{"compound": "NbBiBa2O6", "space_group": "C2/m, no. 12", "system": "+1.6% uniaxial strain along [001], other dimensions held", "method": "MACE-MPA-0+D3(BJ) (machine-learned potential)", "energy relative to the unstrained cell [meV/atom]": 2.809, "uniaxial stress, positive in tension [GPa]": 3.437}
{"compound": "LuZnPO", "space_group": "R-3m", "system": "-2.4% uniaxial strain along [1-100], other dimensions held", "method": "r2SCAN meta-GGA", "energy relative to the unstrained cell [meV/atom]": 6.089, "uniaxial stress, positive in tension [GPa]": -5.272}
{"compound": "Ga5InTe3Se3", "space_group": "Cm, no. 8", "system": "-1% uniaxial strain along [010]", "method": "rVV10", "energy relative to the unstrained cell [meV/atom]": 0.522, "uniaxial stress, positive in tension [GPa]": -0.577}
{"compound": "Ga2ZnGeN4", "space_group": "I-42m, no. 121", "system": "+4.5% biaxial strain in the (001) plane", "method": "PET-MAD-S 1.6+D3(BJ) (machine-learned potential)", "energy relative to the unstrained cell [meV/atom]": 31.95, "mean in-plane stress, positive in tension [GPa]": 9.774}
{"compound": "Cu2SrSiS4", "space_group": "I-42m, no. 121", "system": "+3.6% biaxial strain in the (001) plane", "method": "r2SCAN+D3(BJ)-ATM", "energy relative to the unstrained cell [meV/atom]": 14.59, "mean in-plane stress, positive in tension [GPa]": 3.482}
{"compound": "B2 MnPd", "space_group": "Pm-3m", "system": "-2.4% biaxial strain in the (001) plane", "method": "HSE06 hybrid DFT", "remark": "not the ground state; doubtful", "energy relative to the unstrained cell [meV/atom]": -10.56}
{"compound": "InBa2O3Br", "space_group": "P4/nmm, no. 129", "system": "-2% biaxial strain in the (001) plane", "method": "r2SCAN+D3(BJ)", "energy relative to the unstrained cell [meV/atom]": 8.107, "mean in-plane stress, positive in tension [GPa]": -3.324}
{"compound": "Pt6SnPb5", "space_group": "R32", "system": "-1.5% biaxial strain in the (0001) plane", "method": "PET-MAD-S 1.6 (machine-learned potential)", "energy relative to the unstrained cell [meV/atom]": 5.232, "mean in-plane stress, positive in tension [GPa]": -2.513}
{"compound": "ordered BaS0.5Se0.5", "space_group": "R-3m, no. 166", "system": "-1.6% uniaxial strain along [0001]", "method": "r2SCAN meta-GGA", "energy relative to the unstrained cell [meV/atom]": 1.331, "uniaxial stress, positive in tension [GPa]": -0.715}
{"compound": "K2Li2SnTe4", "space_group": "Fmm2", "system": "+3.6% biaxial strain in the (001) plane, other dimensions held", "method": "GGA-PBEsol", "energy relative to the unstrained cell [meV/atom]": 10.39, "mean in-plane stress, positive in tension [GPa]": 1.383}
{"compound": "Ga4PAs2Sb", "space_group": "I-4", "system": "-3% uniaxial strain along [110]", "method": "GFN1-xTB (tight binding)", "energy relative to the unstrained cell [meV/atom]": 6.046, "uniaxial stress, positive in tension [GPa]": -2.688}
{"compound": "As2SSe2", "space_group": "R-3m", "system": "+3% biaxial strain in the (0001) plane", "method": "r2SCAN+D3(BJ)", "energy relative to the unstrained cell [meV/atom]": 16.38, "mean in-plane stress, positive in tension [GPa]": 3.809}
{"compound": "Sb2ScAlO6", "space_group": "R3m, no. 160", "system": "+2.25% shear strain between [1-100] and [0001]", "method": "PET-MAD-S 1.6 (machine-learned potential)", "energy relative to the unstrained cell [meV/atom]": 0.452, "shear stress [GPa]": 0.536}
{"compound": "dilithium oxide (Li2O)", "space_group": "P4_2/mnm, no. 136", "system": "+1% biaxial strain in the (001) plane", "method": "rigid-ion Morse (force field)", "energy relative to the unstrained cell [meV/atom]": 0.669, "mean in-plane stress, positive in tension [GPa]": 1.071}
{"compound": "CuAu-I Ga0.5Al0.5As", "system": "-1.5% biaxial strain in the (100) plane", "method": "PET-OMat-S (machine-learned potential)", "energy relative to the unstrained cell [meV/atom]": 4.549, "mean in-plane stress, positive in tension [GPa]": -2.080}
{"compound": "PbVO2", "space_group": "R-3m, no. 166", "system": "+2% uniaxial strain along [1-100]", "method": "GGA-PBEsol", "remark": "doubtful", "energy relative to the unstrained cell [meV/atom]": -2.978}
{"compound": "zincblende gallium mononitride", "system": "+3% biaxial strain in the (110) plane, other dimensions held", "method": "LAK", "energy relative to the unstrained cell [meV/atom]": 27.29, "mean in-plane stress, positive in tension [GPa]": 12.40}
{"compound": "Li2AgBiBr6", "space_group": "R3", "system": "+3% biaxial strain in the (0001) plane", "method": "r2SCAN meta-GGA", "energy relative to the unstrained cell [meV/atom]": 6.009, "mean in-plane stress, positive in tension [GPa]": 1.119}
{"compound": "SnLa2BaO6", "space_group": "R3, no. 146", "system": "+3% uniaxial strain along [0001], other dimensions held", "method": "GGA-PBEsol", "energy relative to the unstrained cell [meV/atom]": 4.553, "uniaxial stress, positive in tension [GPa]": 2.908}
{"compound": "4H-zinc monosulfide", "system": "+0.8% uniaxial strain along [0001]", "method": "PET-OMAD-S (machine-learned potential)", "energy relative to the unstrained cell [meV/atom]": 0.461, "uniaxial stress, positive in tension [GPa]": 0.971}
{"compound": "rock-salt CdS", "space_group": "Fm-3m", "system": "+1% uniaxial strain along [110], other dimensions held", "method": "N12", "energy relative to the unstrained cell [meV/atom]": 0.405, "uniaxial stress, positive in tension [GPa]": 1.215}
{"compound": "AZTS (Ag2ZnSnS4)", "space_group": "I-42m, no. 121", "system": "+1.5% biaxial strain in the (001) plane, other dimensions held", "method": "optB86b-vdW", "energy relative to the unstrained cell [meV/atom]": 3.570, "mean in-plane stress, positive in tension [GPa]": 1.725}
{"compound": "Ba2GeSe4", "space_group": "Ama2, no. 40", "system": "-0.8% biaxial strain in the (001) plane", "method": "GGA-PBEsol", "energy relative to the unstrained cell [meV/atom]": 0.501, "mean in-plane stress, positive in tension [GPa]": -0.323}
{"compound": "SrTiO3", "space_group": "R-3", "system": "+3% biaxial strain in the (10-10) plane, other dimensions held", "method": "PET-OMAD-S+D3(BJ) (machine-learned potential)", "energy relative to the unstrained cell [meV/atom]": 18.68, "mean in-plane stress, positive in tension [GPa]": 7.444}